Simulation summary

We ran hybrid DFT (HSE06) on CeCmO4 (space group P4/nmm) and found that its calculated band gap is 0.00 eV.
We ran DFT (r2SCAN) on strontium ruthenium aluminum boride (Sr2Ru2Al2B) (space group #139) and found that its bulk modulus is 49 GPa.
We ran r2SCAN+U on the (110) face of copper aluminum oxide (Cu2Al2O5) (space group #33) and found that its ionization energy is 5.71 eV.
When calcium scandium selenide (CaSc2Se4) (space group #166) is calculated with r2SCAN+rVV10, the energy of formation is -2.02 eV/atom.